Simulation summary

Formula  Theory  Remark  Result
Au_W defect in a free-standing 2H-WSe2 monolayer  dielectric-dependent range-separated hybrid r²SCAN  a charge is only barely stable  charge state with the lowest formation energy at midgap EF 0.00 e; maximum stable charge state 1 e; most negative thermodynamically stable charge -2 e
C adatom defect in free-standing monolayer WS2 (2H phase)  dielectric-dependent range-separated hybrid r²SCAN  -  charge state with the lowest formation energy at midgap EF 0.00 e; maximum stable charge state 1 e; most negative thermodynamically stable charge -1 e
Au_Mo defect in a free-standing 2H-MoS2 monolayer  dielectric-dependent range-separated hybrid r²SCAN  -  charge state with the lowest formation energy at midgap EF 0.00 e; maximum stable charge state 1 e; most negative thermodynamically stable charge -1 e
substrate-free 1L h-BN with one adsorbed W atom  HSE06  -  charge state with the lowest formation energy at midgap EF 0.00 e; maximum stable charge state 1 e; most negative thermodynamically stable charge -1 e
P_Mo defect in a free-standing 2H-MoTe2 monolayer  r²SCAN+rVV10  -  charge state with the lowest formation energy at midgap EF 0.00 e